Within hybrid DFT (HSE06), Hf₃Zr₄GeO₁₆ (P4̄) is found to have an atomic volume of 10.9 Å³/atom.